Ru₂CoSn (Fm3̄m) | r²SCAN | volume: 15 Å³ per atom
BiGeTe3 (P-31m) | HSE06 | theoretical least direct gap: 0.76 eV